## HgCd₇Te₈ (F4̄3m, no. 216), manganese at the cadmium position (Mn_{Cd}), site 24g at 0.0 0.25 0.25
r²SCAN+rVV10 with HSE06 band edges results
unpaired electrons (charge 0): 5

## Ag₂SbBS₄ (Pmn2₁, no. 31), (010) surface, outermost layer 2 Ag, subsurface 2 S, from the bulk band edges
DFT-HSE06 results
ionization potential: 5.94 eV

## hexagonal La2O3 (P-3m1), Ge on La's site next to a vacancy of O
DFT-HSE06 results
binding energy (positive if they attract) (Fermi level at the host's own trapped hole's level): 0.40 eV
binding energy (positive if they attract) (Fermi level at mid-gap): 0.40 eV
binding energy (positive if they attract) (Fermi level at the conduction band's bottom): 1.01 eV
binding energy (positive if they attract) (between neutral defects): 2.24 eV

## Gd2S3-type yttrium(III) oxide (Pnma, no. 62), (102) surface, outermost layer Y, subsurface O, O, Y and 2 O, from the bulk band edges
DFT-HSE06 results
electron affinity: 1.10 eV
experimental value: Y2O3 (Ia-3): electron affinity 1.84 eV

## KNd₂CuS₄ (Cmcm, no. 63), (001) surface, outermost layer KCuS, subsurface S, from the bulk band edges
DFT-HSE06 results
remark: 4f levels left out
ionization potential: 5.31 eV

## Mg₃ZnO₄ (Pmmm, no. 47), lithium at the magnesium position (Li_{Mg}), site 1a at 0 0 0, in the growth that favours it most
r²SCAN with HSE06 band edges results
remark: further charges may be stable
formation energy with Fermi level in mid gap: -0.55 eV

## In₃AlAs₄ (P4̄3m, no. 215), interstitial arsenic (Asᵢ), in the growth that favours it most
r²SCAN+rVV10 with HSE06 band edges results
remark: further charges may be stable
formation energy with Fermi level at valence band top (charge +3): 2.12 eV
formation energy with Fermi level at valence band top (charge +2): 2.40 eV
formation energy with Fermi level at valence band top (charge +1): 2.57 eV
formation energy with Fermi level at valence band top (charge 0): 3.00 eV
formation energy with Fermi level at valence band top (charge -1): 4.12 eV

## C₁₃H₁₄Cl₂N₂Pb (P2₁/m, no. 11), (001) surface, outermost layer Cl, subsurface 2 H
r²SCAN+rVV10 results
outer atoms move out from slab middle (Cl): -0.16 Å

## DyFe₂Ge₂ (I4/mmm, no. 139), (001) surface, outermost layer a half-occupied layer of Dy, subsurface Ge
DFT-r2SCAN results
remark: 4f moments left out
moment within spheres of topmost atoms (Fe): 2.75 μB

## PdSe₂ (palladium diselenide) (P2₁/c, no. 14), bromine at the selenium position (Br_{Se})
r²SCAN+rVV10 with HSE06 band edges results
remark: further charges may be stable
zero phonon line (hole capture at charge -1): 0.75 eV
relaxation energy (hole capture at charge -1): 0.12 eV
mean phonon energy (hole capture at charge -1): 15 meV
lower bound on the Huang Rhys factor (hole capture at charge -1): 8.1
classical barrier to nonradiative capture (hole capture at charge -1): 0.80 eV
emission peak if radiative (hole capture at charge -1): 0.63 eV

## Ba₂ZnBi₂ (Ibam, no. 72), (130) surface, outermost layer Ba, subsurface Bi and BaBi, from the bulk band edges
DFT-HSE06 results
ionization potential: 2.79 eV

## Zn₂Ge₂AsP₃ (C2, no. 5), missing phosphorus atom (V_{P}), site 2b at 0 0.76 0.5
r²SCAN with HSE06 band edges results
remark: further charges may be stable
emission width at 300 K (electron capture at charge 0): 0.24 eV

## chalcopyrite cadmium silicon diarsenide, europium at the cadmium position (Eu_{Cd}), in the growth that favours it most
r²SCAN with HSE06 band edges results
formation energy with Fermi level at valence band top (charge +1): 1.08 eV
formation energy with Fermi level at valence band top (charge 0): 1.44 eV
formation energy with Fermi level at valence band top (charge -1): 3.29 eV

## chalcopyrite zinc silicon diphosphide, phosphorus on the zinc site (P_{Zn})
r²SCAN with HSE06 band edges results
transition level above valence band (0/-1): 1.59 eV
transition level below conduction band (0/-1): 0.40 eV

## Cd₃BeTe₄ (P4̄3m, no. 215), missing cadmium atom (V_{Cd})
r²SCAN+rVV10 with HSE06 band edges results
remark: further charges may be stable
transition level above valence band (+2/0): 0.00 eV
transition level below conduction band (+2/0): 2.09 eV
transition level above valence band (-1/-2): 0.80 eV
transition level below conduction band (-1/-2): 1.30 eV

## ScInSe₂ (R3m, no. 160), scandium on the indium site (Sc_{In})
r²SCAN+rVV10 with HSE06 band edges results
remark: further charges may be stable
transition level above valence band (+1/0): 0.09 eV
transition level below conduction band (+1/0): 0.31 eV